Simulation summary

EAM (force field) gives Pd7Al in Fm-3m (remark: without LO-TO splitting) a top optical phonon of 289 cm⁻¹.

LDA predicts that Hg3ZnS2Te2 in Pmm2, #25 (remark: without LO-TO splitting) has a top optical phonon of 262 cm⁻¹.

PBEsol gives KNaHgF6 in P312, #149 (remark: without LO-TO splitting) a top optical phonon of 445 cm⁻¹.

PBEsol gives Ca2Pd3Zn in R-3m, #166 (remark: without LO-TO splitting) a top optical phonon of 249 cm⁻¹.

PET-MAD-S 1.6+D3(BJ) (machine-learned potential) gives oxygen in C2/m, #12 (remark: without LO-TO splitting) a top optical phonon of 1491 cm⁻¹.

r2SCAN gives MgCdSTe in P3m1, #156 (remark: without LO-TO splitting) a top optical phonon of 345 cm⁻¹.

PBEsol predicts that La3GaO in Pm-3m (remark: without LO-TO splitting) has a top optical phonon of 388 cm⁻¹.

HSE06 predicts that La2YFe3Si6 in C2/m (remark: without LO-TO splitting) has a top optical phonon of 400 cm⁻¹.

PBEsol predicts that PtSn2 in Pnnm, #58 (remark: without LO-TO splitting) has a top optical phonon of 183 cm⁻¹.

PET-OMAD-S (machine-learned potential) predicts that Ti2RuZn in P4/mmm (-2% uniaxial strain along [001]) (remark: without LO-TO splitting) has a top optical phonon of 295 cm⁻¹.

PBEsol predicts that AlIn3P3Sb in Pm, #6 (remark: without LO-TO splitting) has a top optical phonon of 414 cm⁻¹.

r2SCAN gives Ti2PdCoZn2In2 in P-4m2, #115 (remark: without LO-TO splitting) a top optical phonon of 269 cm⁻¹.

r2SCAN gives ordered Sn0.2Si0.3Ge0.5 in R3m, #160 (remark: without LO-TO splitting) a top optical phonon of 394 cm⁻¹.

HSE06 predicts that Au2MgZnAs2 in P-4m2, #115 (remark: without LO-TO splitting) has a top optical phonon of 222 cm⁻¹.

EAM (force field) gives AgCu5 in P4/mmm (-0.75% uniaxial strain along [110]) (remark: without LO-TO splitting) a top optical phonon of 254 cm⁻¹.

LDA gives BaAs2P in C2/m, #12 (remark: without LO-TO splitting) a top optical phonon of 425 cm⁻¹.

LDA gives In2Ga2PAs3 in R3m, #160 (remark: without LO-TO splitting) a top optical phonon of 328 cm⁻¹.

r2SCAN predicts that Pb2SnZnSe4 in Pm, #6 (on the lattice of Pb2SnZnS4) (remark: without LO-TO splitting) has a top optical phonon of 218 cm⁻¹.

PET-OMAD-S (machine-learned potential) gives Sc2InN3 in P-3m1 (remark: without LO-TO splitting) a top optical phonon of 617 cm⁻¹.

PBEsol gives Cs4BaSr3Bi4 in I-42m (remark: without LO-TO splitting) a top optical phonon of 132 cm⁻¹.

PET-MAD-S 1.6 (machine-learned potential) predicts that YTaSb in P4/nmm, #129 (remark: without LO-TO splitting) has a top optical phonon of 195 cm⁻¹.

HSE06 gives ZrVGa in I4/mmm, #139 (on the lattice of ZrVSn) (remark: without LO-TO splitting) a top optical phonon of 222 cm⁻¹.

r2SCAN gives tricalcium aluminate in I4/mmm, #139 (at 6 GPa) (remark: without LO-TO splitting) a top optical phonon of 802 cm⁻¹.

PBEsol gives Sr2OI2 in Ibam, #72 (remark: without LO-TO splitting) a top optical phonon of 449 cm⁻¹.

PBEsol predicts that KRhF6 in R-3 (at 5 GPa) (remark: without LO-TO splitting) has a top optical phonon of 647 cm⁻¹.

r2SCAN predicts that Au2In2BiSb in P-4m2, #115 (remark: without LO-TO splitting) has a top optical phonon of 131 cm⁻¹.

HISS gives HfSn3Zr4P2 in Fmmm (remark: without LO-TO splitting) a top optical phonon of 517 cm⁻¹.

PET-OMat-S (machine-learned potential) predicts that strontium thioaluminate in I422, #97 (+0.8% biaxial strain in the (110) plane) (remark: without LO-TO splitting) has a top optical phonon of 493 cm⁻¹.

r2SCAN gives Rb2Li2CaZnSe4 in C222, #21 (+1.12% shear strain between [010] and [001]) (remark: without LO-TO splitting) a top optical phonon of 400 cm⁻¹.

r2SCAN+rVV10 predicts that TiSTe in P63mc (remark: without LO-TO splitting) has a top optical phonon of 353 cm⁻¹.

HSE06 gives Al7N3Sb4 in R3, #146 (remark: without LO-TO splitting) a top optical phonon of 587 cm⁻¹.

PET-OMat-S (machine-learned potential) predicts that Ti2TaVC4 in P2/m, #10 (remark: without LO-TO splitting) has a top optical phonon of 756 cm⁻¹.